Simulation summary

WC run on NbMo [Pm-3m], (110) surface, 9.0 Å film finished: work function Φ = 4.1 eV